BeHgS2 in I-42d was studied in a fit to the RPA's screening (on r2SCAN's bands), where its screening wave vector equals 1.29 Å⁻¹.